- ordered Mg0.4Hg0.2Zn0.4Se in I-4m2, tetragonal, pair: Hg Zn: a learned potential, in random cells that it relaxed and DFT didn't chemical ordering energy from an ML potential on its own optimized structures, without DFT reoptimization -1 meV per atom